CsGeH3 (R3m, No. 160) by r²SCAN+rVV10 => shear modulus 6 GPa, Young's modulus 16 GPa
(100)-oriented MgMnSe2 surface (P-4m2, No. 115) by r2SCAN meta-GGA => surface energy 0.5 J/m2
CdInGaSnN4 (Pc), (100) surface by r²SCAN+rVV10 => surface energy 1.8 J/m2
GaSnAsO6 (P312, No. 149) by r2SCAN meta-GGA => volume 10 Å³/atom
AgSbTe2 (P-42_1m, No. 113) by HSE06 hybrid DFT (remark: without spin-orbit coupling) => calculated band gap 0.3 eV [observed: AgSbTe2 (rocksalt, Fm-3m): band gap = 0.01 eV]
Ir3Ga4Al (P-4n2, No. 118) by r²SCAN, with independent particles => film's extinction coefficient k at 365 nm 2.46, film's refractive index n at 365 nm 3.67
Cs2MgTiTe4 (C2/c, No. 15) by HSE06 hybrid DFT => calculated band gap 1.8 eV
Li4VO4F (Cc) by DD-r²SCANH => calculated band gap 8.0 eV